Simulation summary

Formula & Case & Functional & Remark & Result \\
\hline
gallium zinc oxide (amorphous, 1 Ga per 1 Zn) & Zn atom (bonded to 3 O and 1 H; to 4 O without the defect; 1.67 Å from the defect) at interstitial H (charge -1; as H on metal; nearest metals Zn at 1.6 Å, Zn at 1.7 Å, Ga at 2.8 Å, Ga at 3.3 Å and Zn at 3.4 Å) & HSE06 on r2SCAN geometries & such values missed their lab check; a learned potential made the glass; usually not the lowest form at this charge; includes a lasting rearrangement of the glass; the sign means little, as η is near 1 & ⁶⁷Zn NQCC (C_Q) 21.1 MHz \\
amorphous Ga-Zn oxide (Ga:Zn = 1:2) & Zn atom (with a share of the trapped electrons; neighbours O at 1.93, 2.03 and 2.07 Å; nearest metal Zn at 2.40 Å; 1.83 Å from the defect) at an O vacancy (charge 0; the missing O was bonded to 1 Ga and 3 Zn; nearest metals Zn at 1.7 Å, Zn at 1.8 Å, Zn at 1.9 Å, Ga at 3.0 Å and Zn at 3.2 Å) & HSE06 on r2SCAN geometries & such values missed their lab check; a learned potential made the glass; includes a lasting rearrangement of the glass; the sign means little, as η is near 1 & ⁶⁷Zn NQCC (C_Q) -19.7 MHz; η$_Q$ 0.96 \\
gallium zinc oxide (amorphous, 1 Ga per 5 Zn) & Zn atom (bonded to 4 O; 3.87 Å from the defect) at an O vacancy (charge 0; the missing O was bonded to 4 Zn; nearest metals Zn at 1.5 Å, Zn at 1.7 Å, Zn at 2.4 Å, Zn at 2.9 Å and Zn at 3.0 Å) & LAK on r2SCAN geometries & such values missed their lab check; a learned potential made the glass; includes a lasting rearrangement of the glass & ⁶⁷Zn NQCC (C_Q) -26.9 MHz \\
amorphous Ga-Zn oxide (Ga:Zn = 5:1) & Zn atom (bonded to 5 O; 3.09 Å from the defect) at interstitial H (charge +1; as a hydroxyl; nearest metals Ga at 2.5 Å, Ga at 2.5 Å, Ga at 2.8 Å, Zn at 3.1 Å and Zn at 3.3 Å) & HSE06 on r2SCAN geometries & such values missed their lab check; a learned potential made the glass & ⁶⁷Zn NQCC (C_Q) 31.2 MHz \\
indium zinc oxide (amorphous, 1 In per 5 Zn) & Zn atom (with a share of the trapped electrons; neighbours O at 1.93, 1.99 and 2.00 Å; nearest metal Zn at 2.43 Å; 2.31 Å from the defect) at interstitial H (charge -1; as a hydroxyl; nearest metals Zn at 2.0 Å, Zn at 2.3 Å, Zn at 2.5 Å, Zn at 2.5 Å and Zn at 2.8 Å) & r2SCAN & such values missed their lab check; a learned potential made the glass; it may ionize in a larger cell; metals trap two of the electrons, and in HSE06 such forms are almost never as stable as charge +1 & ⁶⁷Zn NQCC (C_Q) 9.4 MHz; η$_Q$ 0.44 \\
amorphous mixed oxide of indium, gallium and zinc in the atomic proportions 5:1:6 & Zn atom (bonded to 4 O; 3.24 Å from the defect) at an O vacancy (charge +2; the missing O was bonded to 2 In and 2 Zn; nearest metals Zn at 2.1 Å, In at 2.2 Å, In at 2.3 Å, Zn at 2.4 Å and Zn at 3.2 Å) & HSE06 on r2SCAN geometries & such values missed their lab check; a learned potential made the glass & ⁶⁷Zn NQCC (C_Q) 18.7 MHz \\
amorphous In-Ga-Zn oxide (In:Ga:Zn = 1:1:2) & Zn atom (bonded to 4 O; 3.35 Å from the defect) at interstitial H (charge -1; as a hydroxyl; nearest metals Zn at 2.5 Å, Ga at 2.5 Å, Zn at 2.6 Å, Ga at 2.7 Å and Zn at 2.8 Å) & r2SCAN & such values missed their lab check; a learned potential made the glass; metals trap two of the electrons, and in HSE06 such forms are almost never as stable as charge +1; includes a lasting rearrangement of the glass & ⁶⁷Zn NQCC (C_Q) -20.1 MHz; η$_Q$ 0.65 \\
amorphous mixed oxide of indium, gallium and zinc in the atomic proportions 1:1:4 & Zn atom (bonded to 3 O and 1 H; to 4 O without the defect; 1.74 Å from the defect) at an O vacancy holding one H (charge -1; as H on metal; the missing O was bonded to 1 In and 3 Zn; nearest metals Zn at 1.7 Å, Zn at 1.9 Å, Zn at 2.0 Å, In at 2.4 Å and Zn at 3.6 Å) & r2SCAN & such values missed their lab check; a learned potential made the glass; it may ionize in a larger cell; metals trap two of the electrons, and in HSE06 such forms are almost never as stable as charge +1; includes a lasting rearrangement of the glass & ⁶⁷Zn NQCC (C_Q) -24.2 MHz; η$_Q$ 0.64 \\
amorphous In-Ga-Zn oxide (In:Ga:Zn = 1:3:6) & Zn atom (bonded to 4 O at 1.88 to 2.06 Å), defect-free, quenched sample 8 & r2SCAN & such values missed their lab check; a learned potential made the glass; the sign means little, as η is near 1 & ⁶⁷Zn NQCC (C_Q) 24.1 MHz; η$_Q$ 0.91 \\
amorphous In-Zn oxide (In:Zn = 1:2) & Zn atom (bonded to 4 O; 4.00 Å from the defect) at interstitial H (charge -1; as a hydroxyl; nearest metals Zn at 2.2 Å, Zn at 2.5 Å, Zn at 2.6 Å, In at 2.8 Å and In at 2.9 Å) & LAK on r2SCAN geometries & such values missed their lab check; a learned potential made the glass; it may ionize in a larger cell; metals trap two of the electrons, and in HSE06 such forms are almost never as stable as charge +1; the sign means little, as η is near 1 & ⁶⁷Zn NQCC (C_Q) 19.9 MHz \\
amorphous mixed oxide of indium, gallium and zinc in the atomic proportions 2:3:1 & Zn atom (bonded to 4 O; 3.92 Å from the defect) at an O vacancy (charge 0; the missing O was bonded to 2 In, 1 Ga and 1 Zn; nearest metals Zn at 1.4 Å, In at 1.8 Å, In at 2.3 Å, Ga at 2.7 Å and Ga at 3.8 Å) & HSE06 on r2SCAN geometries & such values missed their lab check; a learned potential made the glass & ⁶⁷Zn NQCC (C_Q) 15.5 MHz \\
amorphous In-Ga-Zn oxide (In:Ga:Zn = 2:1:3) & Zn atom (bonded to 4 O at 1.92 to 2.09 Å), defect-free, quenched sample 7 & r2SCAN & such values missed their lab check; a learned potential made the glass & ⁶⁷Zn NQCC (C_Q) 38.0 MHz; η$_Q$ 0.40 \\